Calculated properties

[harmonic transition-state theory on r²SCAN+rVV10//rev-vdW-DF2] formation of C2* and adsorbed atomic carbon from CCC* on ruthenium (10-15) precovered with O at an areal density of 14.8 at./nm², lateral cell area: 1.35 nm² (remark: the same calculation in rev-vdW-DF2 missed its lab check on clean surfaces' barriers; the surface itself rearranges; the layer rearranges into a higher form than its reference, and a lower one may exist; the search may have missed a lower arrangement of the layer; only an estimate, as no saddle converged): base-10 logarithm of the forward reaction rate constant in s⁻¹ at 200 °C = 7.7, base-10 logarithm of the forward reaction rate constant in s⁻¹ at 300 °C = 8.7, base-10 logarithm of the forward reaction rate constant in s⁻¹ at 400 °C = 9.4, log10 of the reverse rate constant in s⁻¹ at 300 °C, per site at unit coverages = 2.2
[optB86b-vdW on r²SCAN geometries] niobium monocarbide [#225], manganese diffusion by exchange with a vacancy, Nb-substitutional, in a pair with V_Nb, rich limits at Δμi = 0 or zero vacancy formation energy, whichever is reached first, without other compounds (remark: the same calculation in r2SCAN missed its lab check; diffusion in real samples may be far faster): diffusion activation energy at the equilibrium vacancy concentration under Nb-rich conditions = 7.75 eV, diffusion activation energy at the equilibrium vacancy concentration under C-rich conditions = 7.63 eV
[binary-encounter-Bethe (BEB) theory on G0W0 levels//ωB97X-D3(BJ)] gaseous CH3CHFCH3, name: 2-fluoropropane (remark: not checked against measurements): incident electron energy at maximum ionization cross section = 85 eV
[PBE0-D3(BJ)/SMD//B3LYP-D4 with no outer waters] aqueous equilibrium [Zn(C2H4NO2)2(H2O)2] + C2H4NO2⁻ ⇌ [Zn(C2H4NO2)3]⁻ + 2 H2O, ligand, in any protonation state: glycinate (remark: the same calculation in ωB97M-V/SMD missed its lab check; the method's mean absolute error on like measurements is 10.0 log units): lg K for complex formation at 25 °C = 8.8
[rev-vdW-DF2] CHCHCHCHCCHCH(ads) on the mixed Ni–Si termination of NiSi(010) (unit cell edges b < a < c): total net Bader charge summed over the adsorbate atoms = -2.64 e, work function change upon adsorption at one adsorbate per 1.16 nm² = -0.52 eV, highest harmonic vibrational frequency of the adsorbate = 3052 1/cm
[r²SCAN on HSE06 geometries] 4H-silicon carbide [#186], scandium–oxygen complex (Sc_{Si}–Oᵢ), 4H polytype, charge 0, spin 1/2, on the quasi-cubic site of Si, about Cs symmetry, nucleus: O with 1 C at 1.36 Å, 1 Si at 1.66 Å and 1 Sc at 2.03 Å, part of the defect, 1.36 Å from the atom with the most spin (remark: in a test radical the isotropic part was over 25% off the all-electron value): a_iso(¹⁷O) = -21.8 MHz, ¹⁷O dipolar hyperfine coupling T (A∥ = a_iso + 2T) = -12.4 MHz
[r²SCAN+rVV10] clean AlN(0001)-2×2 with Al adatoms, neutral P atom on N's site, 1.00 nm² cell (remark: includes a rearrangement of the surface; its k-points omit Γ, so the gap may be too wide): highest occupied level of the slab (with P in the fourth atomic layer, relative to vacuum) = -4.42 eV, lowest unoccupied level of the slab (with P in the fourth atomic layer, relative to vacuum) = -3.04 eV, highest occupied level of the slab (with P in the sixth atomic layer, relative to vacuum) = -4.48 eV, lowest unoccupied level of the slab (with P in the sixth atomic layer, relative to vacuum) = -3.00 eV
[HSE] rutile (titanium dioxide), platinum at the titanium position, M_tot = 1 μ_B at q = +1, M_tot = 0 μ_B at q = 0 (remark: depends on the cell's size; such values missed their lab check): ΔE_rel at q = +1, initial geometry q = 0 = 0.71 eV, mean number of phonons emitted (Huang–Rhys factor) on relaxing in charge state +1 from the charge 0 geometry = 18, effective phonon energy at charge +1, +1/0 configuration coordinate = 29 meV, ΔE_rel at q = 0, initial geometry q = +1 = 0.94 eV, mean number of phonons emitted (Huang–Rhys factor) on relaxing in charge state 0 from the charge +1 geometry = 25, effective phonon energy at charge 0, +1/0 configuration coordinate = 31 meV
[HSE] bixbyite scandia, hafnium–vacancy complex (Hf_{Sc}–Va_{Sc}), minimum-energy geometry along the jump path (remark: not checked against measurements): min eig(Pij), elastic dipole tensor, q = -2, EF − E_VBM = 0 (positive for expansion) = 7.1 eV, P2 (principal elastic dipole components ordered P1 ≤ P2 ≤ P3, positive = expansive), q = -2, EF = E_VBM = 7.6 eV, largest elastic dipole eigenvalue at charge -2, Fermi energy at the valence-band maximum (positive if the lattice expands) = 15.4 eV
[optB86b-vdW on r²SCAN geometries] dimolybdenum carbide [#60], vanadium diffusion by exchange with a vacancy, on the Mo site, paired with a V_Mo, axes a < c < b (remark: not checked against measurements; a structure wasn't relaxed in its final electronic state; activation energies built on it missed their lab check): migration barrier Em (∥ [001]) = 2.51 eV, upper limit of the migration energy within the (010) plane = 2.56 eV, upper-bound activation energy for migration in three dimensions = 2.62 eV, peak energy of the highest impurity–vacancy exchange step, measured from the most strongly bound impurity–vacancy pair = 2.33 eV
[ωB97M-V on a saddle from the learned potential OrbMol-v2] vapor-phase conversion of RhH₂Cl and BH₃ into RhH₃ and BH₂Cl by exchange of ligands (remark: not checked against measurements; DFT didn't confirm this saddle): Eel(TS) − ΣE_el(isolated reactants) for the singlet path = -106.2 kJ mol⁻¹
[HSE06 ΔSCF] all-amorphous Al₂O₃-on-InGaZn₄O₇ stack, added O atom (bonded to 2 Al at 1.78 to 1.84 Å and 1 In at 2.12 Å; 0.3 Å into the amorphous Al2O3 from the interface) at interstitial O (charge -2; 0.3 Å into the amorphous Al2O3 from the interface) in a stack (remark: atoms' shifts narrowly missed their lab check; one small model of the interface; includes a wider rearrangement of the stack; atoms move off their sites): O 1s core-level shift with respect to the mean binding energy in the interior of a-Al₂O₃ without the defect = -0.31 eV
[PBEsol ΔSCF on r²SCAN+rVV10 geometries] bare TiN(100), Zr atom (in C9H24N3Zr; bonded to 3 N, and to N of the surface) of the adsorbed product of the step Zr(NEtMe)4 → Zr(NEtMe)3* + NEtMe*, coverage 0.86 per nm² (remark: not checked against measurements; the product may have lower forms; less sure for a transition metal in a compound): core-level Zr 3d5/2 binding-energy shift (relative to Zr bonded to 4 N in gaseous Zr(NEtMe)4, after adding the adsorbate-free surface's work function) = -1.99 eV
[rev-vdW-DF2] solid Sr2(iPr-guan)4, 2 formula units per primitive cell of the P-1 molecular crystal: average Sr-N bond distance = 2.650 angstrom, average Sr-C bond distance = 3.168 angstrom, mean bridged Sr-Sr distance = 3.573 angstrom, minimum intermolecular H–H distance = 2.12 angstrom, minimum intermolecular C–C distance = 3.27 angstrom, shortest intermolecular carbon–hydrogen contact distance = 2.73 angstrom
[HSE06-D3(BJ)//r²SCAN+rVV10 with a ωB97M-V cluster correction] H-passivated Si(100)-(2×1), each dimer atom bonded to one H, reaction Si-H* + V(NMe2)4 → Si-V(NMe2)3* + HNMe2 (ligand exchange on a hydrogen-ended surface), lateral cell area of 1.18 nm² (remark: not checked against measurements; a lower path may exist): activation energy with respect to the adsorbed reactant = 1.03 eV, saddle-point energy relative to the separated reactants = 0.26 eV, reverse activation energy from the adsorbed products = 0.47 eV, overall barrier height, largest energy difference between any state and a later, higher one, counting desorption = 1.03 eV
[HSE] nitrided SiO₂ on the 4H-SiC{0001} faces, N atom (bonded to 1 H at 1.03 Å and 3 Si at 1.87 to 1.96 Å; bonded to the added H; 0.9 Å into the 4H-SiC from the interface at the C face (000-1) of 4H-SiC) at interstitial H (charge +1; 0.1 Å into the amorphous SiO2 from the interface at the C face (000-1) of 4H-SiC) in a stack (remark: one small model of the interface): IAO partial charge on N in the ground state = -0.85 e